According to DFT-LDA, ordered CrS0.5Se0.5 in P4mm, tetragonal (remark: doubtful) has a net magnetic moment μ of 0.1 μ_B/atom.

According to LAK, TiCu3O4 (titanium copper oxide) in P2/m, monoclinic (at 3 GPa) has a net magnetic moment μ of 0.1 μ_B/atom.

At the DFT (PBEsol) level, Mn3Fe5 in Cmm2 shows a net magnetic moment μ of 1.6 μ_B/atom.

At the PBE+U level, Mn3P2O8 in P21/c shows a net magnetic moment μ of 0.4 μ_B/atom.